Computed values

rev-vdW-DF2 predicts that the band of the torsion of SeH bonded to Hf (one mode per cell) at the reacting site after the step O-HfCl3* + H2Se → O-HfCl2(SeH)* + HCl (earlier: HfCl4 binds at O-H and loses Cl as HCl) on Q³ α-cristobalite SiO2(101) surface (4.9 SiOH nm⁻²) (simulation cell of 1.6 nm²) (remark: such values missed their lab check in r2SCAN+rVV10; the product may have lower forms; less sure, as it couples to atoms that were held) has a harmonic wavenumber of 303 cm-1.